crystal; symmetry; method; electronic band gap at the r2SCAN level without SOC [eV]
BSeF; C2/m, No. 12; r2SCAN; 2.21